Computed values

PBEsol gives Zn_Au (site 2 of 2) in Sc5ZrAu4 (P4/mmm) (on 1 of 16 sublattice sites) a substitution energy of 0.83 eV.

r²SCAN gives W_Ti in TiIrRhGa (I-4m2) (on 1 of 8 sublattice sites) a N(E) within ~0.4 eV of E_F of 0.327 states/eV per atom.

HSE06 gives the (110) surface of Ti2Nb2CN3 (P4mm) (6.5 Å film) a N(E) within ~0.2 eV of E_F of 0.277 states/eV per atom.

PBEsol predicts that V_Mg⁰ in Mg2Ni3Si Laves phase (24-atom host supercell) has a N(E) within ~0.4 eV of E_F of 0.523 states/eV per atom.

PBEsol predicts that Ba4Pt8As3P (C222) has a N(E) within ~0.4 eV of E_F of 0.409 states/eV per atom and a BaPt2P–BaPt2As mixing energy (I41/amd endmembers as reference) of -4.428 meV atom⁻¹.

r²SCAN gives the MoZn3(0001) surface (P63/mmc) (4.4-Å-thick slab) (remark: doubtful) a vacuum work function of 4.44 eV.

HSE06 predicts that Ca4AgAu2Bi (R-3m) has an elastic Debye temperature θ_D of 174.9 K.

PBEsol gives the RbTlAu2I4(010) surface (I222) (4.3-Å-thick slab) a calculated smallest valence-to-conduction band gap at the same k-point of 2.754 eV.

LDA gives a (110) film of ScAuAgGa (about 9 Å thick) a vacuum work function of 4.37 eV.

LDA (VWN) gives Mg3Ta2TiOs6 (Cmmm) a N(E) within ~0.4 eV of E_F of 0.742 states/eV per atom.

HSE06 gives V_O⁰ (next to 2 Ti) in SrMg2Ti2O7 (Imm2) (24-atom supercell, referenced to the pure elements) (remark: doubtful: it includes the strain energy of another functional's geometry) an E_f of 6.12 eV.

LDA predicts that V_Pt⁰ (next to 4 Se and 2 Te) in Pt5S2Se6Te2 (Cm) (30-atom supercell, referenced to the pure elements) (remark: doubtful: it includes the strain energy of another functional's geometry) has an E_f of 2.40 eV.